Calculated properties

| formula | space group | method | net spin moment [μB/atom] |
|---|---|---|---|
| CuRhTe2 | P-3m1, No. 164 | r2SCAN | 0.00 |